r2SCAN shifted to the HSE06 gap gives orthorhombic LaGdHf2O7 (Imma) a photon energy hν at the 1 per micron onset of direct absorption of 5.66 eV, a computed onset energy in excess of the band gap E_g of 0.18 eV, a photon energy hν at the 10 per micron onset of direct absorption of 6.61 eV, a direct optical absorption coefficient α at λ = 589 nm of 0.00 per μm and an ideal solar conversion efficiency of a 0.5 micron thick PV cell without phonon-assisted absorption of 0.0 %.
r2SCAN+rVV10 shifted to the HSE06 gap predicts that monoclinic Ti(HPO4)2·H2O (P2_1/c) has a photon energy hν at the 1 per micron onset of direct absorption of 4.97 eV, a computed onset energy in excess of the band gap E_g of 0.04 eV, a photon energy hν at the 10 per micron onset of direct absorption of 5.09 eV, a direct optical absorption coefficient α at λ = 589 nm of 0.00 per μm and an ideal solar conversion efficiency of a 0.5 micron thick PV cell without phonon-assisted absorption of 0.0 %.
r2SCAN shifted to the HSE06 gap predicts that tetragonal Na2TaPN4 (I-4) has a photon energy hν at the 1 per micron onset of direct absorption of 4.41 eV, a computed onset energy in excess of the band gap E_g of 0.30 eV, a photon energy hν at the 10 per micron onset of direct absorption of 4.52 eV, a direct optical absorption coefficient α at λ = 589 nm of 0.00 per μm and an ideal solar conversion efficiency of a 0.5 micron thick PV cell without phonon-assisted absorption of 0.0 %.
r2SCAN+rVV10 shifted to the HSE06 gap gives monoclinic KNaZnS2 (C2/c) a photon energy hν at the 1 per micron onset of direct absorption of 3.59 eV, a computed onset energy in excess of the band gap E_g of 0.07 eV, a photon energy hν at the 10 per micron onset of direct absorption of 4.61 eV, a direct optical absorption coefficient α at λ = 589 nm of 0.00 per μm and an ideal solar conversion efficiency of a 0.5 micron thick PV cell without phonon-assisted absorption of 0.9 %.
r2SCAN+rVV10 shifted to the HSE06 gap gives monoclinic Cs2SiB4S9 (C2) a photon energy hν at the 1 per micron onset of direct absorption of 3.56 eV, a computed onset energy in excess of the band gap E_g of 0.22 eV, a photon energy hν at the 10 per micron onset of direct absorption of 4.41 eV, a direct optical absorption coefficient α at λ = 589 nm of 0.00 per μm and an ideal solar conversion efficiency of a 0.5 micron thick PV cell without phonon-assisted absorption of 0.9 %.
r2SCAN shifted to the HSE06 gap predicts that orthorhombic La3SbO7 (Cmcm) has a photon energy hν at the 1 per micron onset of direct absorption of 5.13 eV, a computed onset energy in excess of the band gap E_g of 0.60 eV, a photon energy hν at the 10 per micron onset of direct absorption of 5.57 eV, a direct optical absorption coefficient α at λ = 589 nm of 0.00 per μm and an ideal solar conversion efficiency of a 0.5 micron thick PV cell without phonon-assisted absorption of 0.0 %.
r2SCAN shifted to the HSE06 gap gives KSn(SO4)F (P-1) a photon energy hν at the 1 per micron onset of direct absorption of 5.13 eV, a computed onset energy in excess of the band gap E_g of 0.21 eV, a photon energy hν at the 10 per micron onset of direct absorption of 5.26 eV, a direct optical absorption coefficient α at λ = 589 nm of 0.00 per μm and an ideal solar conversion efficiency of a 0.5 micron thick PV cell without phonon-assisted absorption of 0.0 %.
r2SCAN shifted to the HSE06 gap predicts that orthorhombic Nb3O7Cl (Pnma) has a photon energy hν at the 1 per micron onset of direct absorption of 3.55 eV, a computed onset energy in excess of the band gap E_g of 0.20 eV, a photon energy hν at the 10 per micron onset of direct absorption of 3.88 eV, a direct optical absorption coefficient α at λ = 589 nm of 0.00 per μm and an ideal solar conversion efficiency of a 0.5 micron thick PV cell without phonon-assisted absorption of 1.1 %.
r2SCAN shifted to the HSE06 gap gives rhombohedral Na2CaHgF6 (R3) a photon energy hν at the 1 per micron onset of direct absorption of 5.48 eV, a computed onset energy in excess of the band gap E_g of 0.36 eV, a photon energy hν at the 10 per micron onset of direct absorption of 6.29 eV, a direct optical absorption coefficient α at λ = 589 nm of 0.00 per μm and an ideal solar conversion efficiency of a 0.5 micron thick PV cell without phonon-assisted absorption of 0.0 %.
r2SCAN+rVV10 shifted to the HSE06 gap predicts that orthorhombic Rb2SrCuCl5 (Cmc2_1) has a photon energy hν at the 1 per micron onset of direct absorption of 4.13 eV, a computed onset energy in excess of the band gap E_g of 0.15 eV, a photon energy hν at the 10 per micron onset of direct absorption of 5.91 eV, a direct optical absorption coefficient α at λ = 589 nm of 0.00 per μm and an ideal solar conversion efficiency of a 0.5 micron thick PV cell without phonon-assisted absorption of 0.0 %.
r2SCAN+U shifted to the HSE06 gap gives KUGeO5 (C2/c) a photon energy hν at the 1 per micron onset of direct absorption of 5.17 eV, a computed onset energy in excess of the band gap E_g of 1.29 eV, a photon energy hν at the 10 per micron onset of direct absorption of 5.47 eV, a direct optical absorption coefficient α at λ = 589 nm of 0.00 per μm and an ideal solar conversion efficiency of a 0.5 micron thick PV cell without phonon-assisted absorption of 0.0 %.
r2SCAN+rVV10 shifted to the HSE06 gap predicts that triclinic C6H4CuN5 (P-1) has a photon energy hν at the 1 per micron onset of direct absorption of 3.08 eV, a computed onset energy in excess of the band gap E_g of 0.02 eV, a photon energy hν at the 10 per micron onset of direct absorption of 3.22 eV, a direct optical absorption coefficient α at λ = 589 nm of 0.00 per μm and an ideal solar conversion efficiency of a 0.5 micron thick PV cell without phonon-assisted absorption of 3.6 %.
r2SCAN shifted to the HSE06 gap gives trigonal NaVTeO6 (P-31c) a photon energy hν at the 1 per micron onset of direct absorption of 3.32 eV, a computed onset energy in excess of the band gap E_g of 0.34 eV, a photon energy hν at the 10 per micron onset of direct absorption of 3.54 eV, a direct optical absorption coefficient α at λ = 589 nm of 0.00 per μm and an ideal solar conversion efficiency of a 0.5 micron thick PV cell without phonon-assisted absorption of 2.1 %.
r2SCAN+rVV10 shifted to the HSE06 gap gives orthorhombic CsAuS (Cmcm) a photon energy hν at the 1 per micron onset of direct absorption of 3.02 eV, a computed onset energy in excess of the band gap E_g of 0.30 eV, a photon energy hν at the 10 per micron onset of direct absorption of 4.02 eV, a direct optical absorption coefficient α at λ = 589 nm of 0.00 per μm and an ideal solar conversion efficiency of a 0.5 micron thick PV cell without phonon-assisted absorption of 3.7 %.
r2SCAN shifted to the HSE06 gap gives Li2SrZnF6 (R3) a photon energy hν at the 1 per micron onset of direct absorption of 8.50 eV, a computed onset energy in excess of the band gap E_g of 0.64 eV, a photon energy hν at the 10 per micron onset of direct absorption of 8.98 eV, a direct optical absorption coefficient α at λ = 589 nm of 0.00 per μm and an ideal solar conversion efficiency of a 0.5 micron thick PV cell without phonon-assisted absorption of 0.0 %.
r2SCAN shifted to the HSE06 gap predicts that orthorhombic KNa2PuO5 (Immm) has a photon energy hν at the 1 per micron onset of direct absorption of 3.48 eV, a computed onset energy in excess of the band gap E_g of 0.18 eV, a photon energy hν at the 10 per micron onset of direct absorption of 3.62 eV, a direct optical absorption coefficient α at λ = 589 nm of 0.00 per μm and an ideal solar conversion efficiency of a 0.5 micron thick PV cell without phonon-assisted absorption of 1.4 %.
r2SCAN+U+rVV10 shifted to the HSE06 gap predicts that monoclinic V2OF7 (Pc) has a photon energy hν at the 1 per micron onset of direct absorption of 3.14 eV, a computed onset energy in excess of the band gap E_g of 0.03 eV, a photon energy hν at the 10 per micron onset of direct absorption of 3.81 eV, a direct optical absorption coefficient α at λ = 589 nm of 0.00 per μm and an ideal solar conversion efficiency of a 0.5 micron thick PV cell without phonon-assisted absorption of 2.9 %.
r2SCAN shifted to the HSE06 gap predicts that Li8NpO6 (R-3) has a photon energy hν at the 1 per micron onset of direct absorption of 3.78 eV, a computed onset energy in excess of the band gap E_g of 0.05 eV, a photon energy hν at the 10 per micron onset of direct absorption of 6.26 eV, a direct optical absorption coefficient α at λ = 589 nm of 0.00 per μm and an ideal solar conversion efficiency of a 0.5 micron thick PV cell without phonon-assisted absorption of 0.2 %.
r2SCAN shifted to the HSE06 gap predicts that trigonal Sr3MgGe2O8 (P-3m1) has a photon energy hν at the 1 per micron onset of direct absorption of 5.84 eV, a computed onset energy in excess of the band gap E_g of 0.19 eV, a photon energy hν at the 10 per micron onset of direct absorption of 6.57 eV, a direct optical absorption coefficient α at λ = 589 nm of 0.00 per μm and an ideal solar conversion efficiency of a 0.5 micron thick PV cell without phonon-assisted absorption of 0.0 %.
r2SCAN shifted to the HSE06 gap predicts that rhombohedral LiBa3SbO6 (R-3c) has a photon energy hν at the 1 per micron onset of direct absorption of 5.31 eV, a computed onset energy in excess of the band gap E_g of 0.42 eV, a photon energy hν at the 10 per micron onset of direct absorption of 5.75 eV, a direct optical absorption coefficient α at λ = 589 nm of 0.00 per μm and an ideal solar conversion efficiency of a 0.5 micron thick PV cell without phonon-assisted absorption of 0.0 %.
r2SCAN shifted to the HSE06 gap predicts that rhombohedral Li8USe6 (R-3) has a photon energy hν at the 1 per micron onset of direct absorption of 2.88 eV, a computed onset energy in excess of the band gap E_g of 0.16 eV, a photon energy hν at the 10 per micron onset of direct absorption of 3.99 eV, a direct optical absorption coefficient α at λ = 589 nm of 0.00 per μm and an ideal solar conversion efficiency of a 0.5 micron thick PV cell without phonon-assisted absorption of 2.4 %.
r2SCAN shifted to the HSE06 gap predicts that YBiO3 (R-3) has a photon energy hν at the 1 per micron onset of direct absorption of 3.94 eV, a computed onset energy in excess of the band gap E_g of 0.09 eV, a photon energy hν at the 10 per micron onset of direct absorption of 4.72 eV, a direct optical absorption coefficient α at λ = 589 nm of 0.00 per μm and an ideal solar conversion efficiency of a 0.5 micron thick PV cell without phonon-assisted absorption of 0.1 %.
r2SCAN+U shifted to the HSE06 gap gives orthorhombic K2UI5 (Pnma) a photon energy hν at the 1 per micron onset of direct absorption of 2.93 eV, a computed onset energy in excess of the band gap E_g of 0.06 eV, a photon energy hν at the 10 per micron onset of direct absorption of 3.43 eV, a direct optical absorption coefficient α at λ = 589 nm of 0.00 per μm and an ideal solar conversion efficiency of a 0.5 micron thick PV cell without phonon-assisted absorption of 4.9 %.
r2SCAN+rVV10 shifted to the HSE06 gap gives tetragonal lithium yttrium borohydride (LiY(BH4)4) (P-42m) a photon energy hν at the 1 per micron onset of direct absorption of 7.25 eV, a computed onset energy in excess of the band gap E_g of 0.31 eV, a photon energy hν at the 10 per micron onset of direct absorption of 7.43 eV, a direct optical absorption coefficient α at λ = 589 nm of 0.00 per μm and an ideal solar conversion efficiency of a 0.5 micron thick PV cell without phonon-assisted absorption of 0.0 %.